First-principles data

compound & system & method & remark & activation energy from the adsorbed state [eV] & transition state energy E$_{TS}$ referenced to the free reactants [eV] & E$_{a}$ (reverse) [eV] \\
\hline
a-SiO$_{2}$ slab carrying 1.4 free OH per nm² of surface & etch step (*O)3Si(OH) + HF(g) → (*O)2SiF(OH) + *OH (HF breaking the Si-O back bond, with a neighbouring group of the surface as the proton's relay), Si site with initial Si-O bond lengths of 1.62, 1.64, 1.64 and 1.66 Å, cleavage of the 1.64 Å bond, 1.45 nm² surface cell & HSE06-D3(BJ)//r2SCAN+rVV10 with a ωB97M-V cluster correction & r2SCAN+rVV10 missed its lab check on barriers; one patch of a glass that a learned potential made; one site of one small amorphous model; other bonds change too; the surface is metastable, as it has a lower form & 1.62 & 1.05 & 2.11 \\